Computed values

BiThTe (#129); Meep, on r²SCAN+rVV10; wire-grid extinction ratio at 193 nm: 18.1 dB; wire-grid transmittance at 193 nm: 33 %
DyAuIn (#189); Meep, on r²SCAN; wire-grid extinction ratio at 193 nm: 14.3 dB; wire-grid transmittance at 193 nm: 26 %
MgPd7Au4 (#2), gap: HSE06, wavelength: 193, period: 100, width: 30, height: 150; Meep, on PBEsol; wire-grid extinction ratio at 193 nm: 14.8 dB; wire-grid transmittance at 193 nm: 25 %
Sc3Ir2 (I4/mmm); Meep, on r²SCAN; wire-grid extinction ratio at 193 nm: 15.9 dB; wire-grid transmittance at 193 nm: 31 %
Sc2NiAs (#11), gap: HSE06, wavelength: 193, period: 100, width: 30, height: 150; Meep, on r²SCAN+rVV10; wire-grid extinction ratio at 193 nm: 19.3 dB; wire-grid transmittance at 193 nm: 28 %
NaErTe2 (#166); Meep, on r²SCAN+rVV10 with the gap of HSE06; wire-grid extinction ratio at 193 nm: 26.8 dB; wire-grid transmittance at 193 nm: 29 %
SrAg4Ge2 (#65); Meep, on r²SCAN; wire-grid extinction ratio at 193 nm: 9.7 dB; wire-grid transmittance at 193 nm: 23 %
Ca5Ge3 (#140); Meep, on r²SCAN; wire-grid extinction ratio at 193 nm: 12.4 dB; wire-grid transmittance at 193 nm: 25 %
perovskite GdScO3; Meep, on r²SCAN+rVV10 with the gap of HSE06; wire-grid extinction ratio at 193 nm: 4.9 dB; wire-grid transmittance at 193 nm: 57 %
Hf2Sb3Te (#8); Meep, on r²SCAN+rVV10; wire-grid extinction ratio at 193 nm: 20.2 dB; wire-grid transmittance at 193 nm: 35 %
CsGdSiS4 (#19); Meep, on r²SCAN with the gap of HSE06; wire-grid extinction ratio at 193 nm: 36.8 dB; wire-grid transmittance at 193 nm: 21 %
SrLa2O4 (#64), gap: G0W0, wavelength: 193, period: 100, width: 30, height: 150; Meep, on r²SCAN with the gap of G₀W₀@r²SCAN; wire-grid extinction ratio at 193 nm: 6.4 dB; wire-grid transmittance at 193 nm: 61 %
Cu2CoO4 (#227); Meep, on r²SCAN+U; wire-grid extinction ratio at 193 nm: 9.5 dB; wire-grid transmittance at 193 nm: 40 %
Cu3Mo2O9 (#62); Meep, on r²SCAN+U with the gap of HSE06; wire-grid extinction ratio at 193 nm: 34.7 dB; wire-grid transmittance at 193 nm: 26 %
Pa2Os6B (Fm-3m); Meep, on r²SCAN; wire-grid extinction ratio at 193 nm: 21.0 dB; wire-grid transmittance at 193 nm: 37 %
Pb3GeO5 (#4); Meep, on r²SCAN+rVV10 with the gap of HSE06; wire-grid extinction ratio at 193 nm: 36.0 dB; wire-grid transmittance at 193 nm: 27 %
UTi3Tc4 (#47); Meep, on r²SCAN; wire-grid extinction ratio at 193 nm: 17.9 dB; wire-grid transmittance at 193 nm: 39 %
1T-TiSe2, gap: HSE06, wavelength: 193, period: 100, width: 30, height: 150; an index that was given by hand (remark: with an index that was given by hand); wire-grid extinction ratio at 193 nm: 15.9 dB; wire-grid transmittance at 193 nm: 29 %; film's refractive index n at 193 nm: 1.58; film's extinction coefficient k at 193 nm: 1.02
Ga2SiTe (#122); Meep, on r²SCAN with the gap of HSE06; wire-grid extinction ratio at 193 nm: 15.9 dB; wire-grid transmittance at 193 nm: 34 %
Ba3AgCd2In (#63); Meep, on r²SCAN; wire-grid extinction ratio at 193 nm: 1.2 dB; wire-grid transmittance at 193 nm: 15 %
O1-NiO2; Meep, on r²SCAN+U+rVV10 with the gap of HSE06; wire-grid extinction ratio at 193 nm: 11.4 dB; wire-grid transmittance at 193 nm: 23 %
LiGaGe2O6 (C2/c); Meep, on r²SCAN+U with the gap of HSE06; wire-grid extinction ratio at 193 nm: 6.4 dB; wire-grid transmittance at 193 nm: 67 %
YCu2Sn2 (#129); Meep, on r²SCAN; wire-grid extinction ratio at 193 nm: 13.9 dB; wire-grid transmittance at 193 nm: 29 %
AgVS2 (P63/mmc); Meep, on r²SCAN; wire-grid extinction ratio at 193 nm: 12.9 dB; wire-grid transmittance at 193 nm: 25 %
ScCu2Si2 (I4/mmm); Meep, on r²SCAN; wire-grid extinction ratio at 193 nm: 19.3 dB; wire-grid transmittance at 193 nm: 32 %
Zr3Zn3O (Fd-3m), gap: HSE06, wavelength: 193, period: 100, width: 30, height: 150; Meep, on PBEsol; wire-grid extinction ratio at 193 nm: 14.2 dB; wire-grid transmittance at 193 nm: 31 %
MgVO3 (#63), gap: G0W0, wavelength: 193, period: 100, width: 30, height: 150; Meep, on r²SCAN+U with the gap of VASP's G₀W₀@r²SCAN; wire-grid extinction ratio at 193 nm: 19.4 dB; wire-grid transmittance at 193 nm: 33 %
MgCuZn (#74); Meep, on r²SCAN; wire-grid extinction ratio at 193 nm: 4.4 dB; wire-grid transmittance at 193 nm: 23 %
GdCuO2 (R-3m); Meep, on r²SCAN+U with the gap of HSE06; wire-grid extinction ratio at 193 nm: 20.9 dB; wire-grid transmittance at 193 nm: 34 %
orthorhombic CaVO3 (#62); Meep, on r²SCAN+U with the gap of HSE06; wire-grid extinction ratio at 193 nm: 30.5 dB; wire-grid transmittance at 193 nm: 29 %
Sc3MgAg4 (#123), gap: HSE06, wavelength: 193, period: 100, width: 30, height: 150; Meep, on r²SCAN; wire-grid extinction ratio at 193 nm: 18.2 dB; wire-grid transmittance at 193 nm: 29 %
alpha-Na2UO4, gap: G0W0, wavelength: 193, period: 100, width: 30, height: 150; Meep, on r²SCAN with the gap of G₀W₀@r²SCAN; wire-grid extinction ratio at 193 nm: 9.3 dB; wire-grid transmittance at 193 nm: 57 %